Cr2MoFe in Fm-3m by DFT-r2SCAN (remark: not the ground state; doubtful) → formation energy 0.3 eV/atom
Zn4TeSe3 in Pm-3m, #221 by DFT-r2SCAN → formation energy -0.4 eV/atom
K6Hg3O (potassium mercury oxide) in C2/m, #12 by optPBE-vdW → formation energy -0.5 eV/atom
vacancy-ordered double perovskite Rb2HfCl6 in Fm-3m by DFT-r2SCAN → formation energy -2.3 eV/atom